First-principles data

- VAsO3 (R-3), temperature: 300: Boltzmann equation in r2SCAN+rVV10 r2SCAN+vdW average phonon linewidth-to-frequency ratio at room temperature 1.0 %, coherence fraction κC/(κP + κC) at room temperature from r2SCAN BTE calculations 0.58 %
- CsCuO2 (Cmcm, orthorhombic), temperature: 300: Boltzmann equation in r2SCAN+U mean phonon thermal conductivity κph at room temperature calculated using r2SCAN with a Hubbard U correction 4.78 W m⁻¹ K⁻¹, r2SCAN+U BTE phonon thermal conductivity κph in the direction of poorest heat conduction at room temperature 1.06 W m⁻¹ K⁻¹, ratio of κph along the most conductive direction to that along the least conductive (300 K, Boltzmann equation, r²SCAN+U) 11.38, mean relative phonon linewidth at room temperature (BTE, r2SCAN+U) 4.00 %, off-diagonal share of the phonon thermal conductivity at room temperature in an r2SCAN+U BTE calculation 6.00 %
- Cs2InNaSb2 (Ibam, orthorhombic): r2SCAN+rVV10 net magnetization 0.00 μB/atom
- CuO2Rh (P63/mmc, hexagonal), (10-12) slab: r2SCAN+U surface energy σ 1.54 J/m²
- Fe4Si2TiV (R-3m, rhombohedral): r²SCAN largest atom-resolved magnetic moment 1.00 Bohr magnetons, magnetisation μ0M 0.00 T, absolute DOS spin polarization at EF 0.00 %, energy of the lowest non-ferromagnetic order relative to the ferromagnetic state -24 meV per magnetic atom
- Ge2N2Sr3 (P21/m, monoclinic): r2SCAN+rVV10 degree of current spin polarization (negative when minority-spin dominated) 0.00 %, Fermi velocity (RMS average) 5.46 10⁵ m/s, minimum plasma energy ħω_p over all directions 0.51 eV, ρλ product 50.4 10⁻¹⁶ Ω m², resistivity × electron MFP, best axis 17.5 10⁻¹⁶ Ω m², ħω_p (max) 3.91 eV
- copper(III) oxide (Cu2O3) (I-4m2, tetragonal): r²SCAN (remark: the magnetic order is undecided) net magnetization 0.00 μB/atom
- AgNSr2 (Cmcm, orthorhombic): r²SCAN calculated VBM–CBM gap 0.00 eV